Computed values

HSE06 run on Ca6CoNiMn2O12 [R32] (remark: not the ground state; doubtful: it includes the strain energy of another functional's geometry) finished: mixing enthalpy with respect to R-3c Ca3CoMnO6 and R-3c Ca3NiMnO6 = 0.228 meV/atom